Compound & Space group & Case & Method & Remark & Result \\
\hline
W_2/Si(100)-(2×1) with each dimer capped by one OH and one H, all OH groups lying along one side of the row & - & most stable structure found, including reactions with the surface & rev-vdW-DF2 & the same calculation in r2SCAN+rVV10 missed its lab check; may include a change of the surface itself; an atom lies within the surface; the lowest form lies wholly beneath the top layer; it reacts with the surface, and a lower structure may well be missing & −E_form per atom of the adsorbed cluster, relative to isolated adatoms (positive = stable) 0.34 eV \\
amorphous Ga2O3 & - & Ga atom (bonded to 5 O; 3.67 Å from the defect) at an O vacancy (charge +2; the missing O was bonded to 3 Ga; nearest metals Ga at 1.4 Å, Ga at 2.0 Å, Ga at 2.3 Å, Ga at 2.7 Å and Ga at 3.3 Å) & r2SCAN & not checked against measurements; a learned potential made the glass; without the cell's charged background, about 0.2 eV higher per unit of positive charge; with the core hole its sign may differ & Ga 1s binding energy shift in the initial-state approximation, relative to the Ga mean in the pristine film -0.19 eV; ΔE_B(Ga 1s, initial state) with respect to the same site in the defect-free cell -0.07 eV \\
4H-SiC(0001) surface with each topmost Si atom terminated by one H & - & band of the umbrella of CH3 bonded to N (mixed with the antisymmetric deformation of CH3 bonded to N; 6 modes per cell) at the reacting site after the step Si-H* + Hf(NMe2)4 → Si-Hf(NMe2)3* + HNMe2, simulation cell of 1.0 nm² & r2SCAN+rVV10 & not checked against measurements; the product may have lower forms & surface-normal component of the infrared intensity per cell 0.2 km/mol \\
heavily selenium-doped 3C-SiC (F-43m, doping concentration 1.5×10²¹ cm⁻³, 3.12% C-site substitution) & - & periodic neutral impurities, r2SCAN lattice of the undoped host, spin-orbit coupling neglected & TASK on r2SCAN geometries & the same calculation in HSE06 missed its lab check & m*_opt (undoped host, rigid bands, same electron concentration) 0.385 mₑ; rigid-band unscreened plasma energy of the pristine host at equal electron density 3.29 eV \\
an antiparallel bilayer of CdI2-type ZnBr2 on SnSe2 in AbC BaC stacking & - & sites lettered from the bottom, anions in capitals, strained to a common lattice & HSE06 on r2SCAN+rVV10 geometries & not checked against measurements & calculated band gap 1.42 eV \\
α-cristobalite SiO2(101) with 4.9 single silanols per nm² & - & band of the O-H stretch of OH bonded to Si (one mode per cell) at the reacting site after the step O-H* + Hf(OiPr)4 → O-Hf(OiPr)3* + iPrOH, 1.6 nm² cell & r2SCAN+rVV10 & the product may have lower forms & mean length of the bonds involved in the stretch 0.962 Å; Cartesian IFC between the bonded atoms in the bond direction 49.7 eV/Å² \\
bare tetragonal SrTiO3(001), SrO-ended & - & ordered monolayer of the amine C6H7N (R-NH2 → RNH2*, R = phenyl), areal density 3.3 nm⁻², 1-molecule supercell & r2SCAN+rVV10 on rev-vdW-DF2 geometries & this kind of calculation missed its lab check; such changes were mostly too negative & work function change upon coating (vacuum level shift, no band bending) 0.35 eV \\
sphalerite (ZnS) & - & substitutional N on the S site, charge -1, Td symmetry, atom: the defect's N, with 4 Zn as neighbours & r2SCAN & - & largest principal self-force constant with all other atoms frozen 15.2 eV/Å²; second-largest eigenvalue of the single-atom Hessian (all other atoms frozen) 15.2 eV/Å²; lowest eigenvalue of the single-atom Hessian (all other atoms frozen) 15.2 eV/Å² \\
CaF2 & Fm-3m & interstitial Ni (Ni_i) diffusion, path: the lowest for long-range travel, charge +2 & HSE06 & not checked against measurements & activation barrier for hopping 2.05 eV \\
PbSe & Fm-3m & cleavage along the (111) plane, fracture surfaces ending in Se and Pb layers respectively, originally 1.78 Å apart & r2SCAN & - & decohesion stress at 1.05 Å opening without atomic relaxation 13.4 GPa; decohesion stress at 1.4 Å opening without atomic relaxation 11.2 GPa; decohesion stress at 1.9 Å opening without atomic relaxation 6.89 GPa; decohesion stress at 2.6 Å opening without atomic relaxation 3.16 GPa; decohesion stress at 3.6 Å opening without atomic relaxation 1.11 GPa \\
reaction Ni(CH2CHCH2)(Cp)* → Ni(cyclo[CCHCHCHCH])(CH2CHCH2)* + H* on Al-terminated Ni2Al3(10-11) & - & - & harmonic transition-state theory on r2SCAN+rVV10//rev-vdW-DF2 & the same calculation in rev-vdW-DF2 missed its lab check on barriers; the path may rise further; only an estimate, as no saddle converged & log10(k_1/s⁻¹), forward step, T = 200 °C 11.5; log10(k_1/s⁻¹), forward step, T = 300 °C 11.6; log10(k_1/s⁻¹), forward step, T = 400 °C 11.7; log10 of the reaction probability per incident gas molecule at 300 °C 0.0 \\
Ir at the coincidence interface of Mo(001) with TiN(001) & - & one solute atom per 0.79 nm², matched at 8:9 surface cells, rotated by 45°, TiN strained by -0.7% and -0.7% & r2SCAN & not checked against measurements; an idealized interface, with no sites tried inside the TiN; may not be fully relaxed & fracture-surface segregation energy of a solute from a substitutional site in bulk Mo to the TiN fracture surface, negative if bound 2.52 eV \\
amorphous InGaZnO4 & - & O atom (bonded to 1 In, 1 Ga and 1 Zn; to 1 In, 2 Ga and 1 Zn without the defect; 2.70 Å from the defect) at interstitial H (charge -1; as H on metal; nearest metals Zn at 1.6 Å, In at 1.9 Å, Zn at 2.5 Å, Ga at 3.5 Å and Ga at 3.5 Å) & r2SCAN & such values missed their lab check; a learned potential made the glass; usually not the lowest form at this charge; the sign means little, as η is near 1 & ¹⁷O quadrupole coupling constant (C_Q) 4.20 MHz; quadrupole asymmetry parameter η 0.92 \\
Si-H bond oxidation by H2O2 in aqueous solution (Si cluster model Si(SiH3)3-H) & - & 3 additional explicit water molecules, 1 M etchant, single-step oxidation & DLPNO-CCSD(T)/CBS//B3LYP-D4 plus ωB97M-V/SMD solvation & this method missed its lab check & free energy of the pre-reaction complex with respect to the isolated reactants at 25 °C 32.9 kJ mol⁻¹; ΔG_TS vs. isolated reactants (Si–O + H–O formation, Si–H + O–O scission, T = 25 °C) 151.6 kJ mol⁻¹; G_rel of the product complex (25 °C, reference: infinitely separated reactants) -382.5 kJ mol⁻¹ \\
Hf0.5Zr0.5O2/SiO2 on Si(001) & - & Si atom (bonded to 3 Si at 2.39 to 2.44 Å; 0.0 Å from the defect's centre; 0.2 Å into the Si from the Si/SiO2 interface at the channel's upper face) at a Si dangling bond (backed by three Si) (charge -1; 0.2 Å into the Si from the Si/SiO2 interface at the channel's upper face) in a stack & r2SCAN ΔSCF on HSE06 geometries & atoms' shifts narrowly missed their lab check; one small model of the interface; the frozen core made Si's shifts 12% too large in test molecules & Si 2p CLS vs. the average BE inside defect-free Si -1.22 eV \\
alpha-Al2O3 & R-3c & As on O's site, net spin 1 μB at charge +2 and 0 μB at charge +1 & DD-r2SCAN & one charge is never the lowest (negative U); such values missed their lab check & emission bandwidth at 0 K for electron capture by a center of charge +2 0.72 eV; emission bandwidth at 0 K for hole capture by a center of charge +1 0.66 eV \\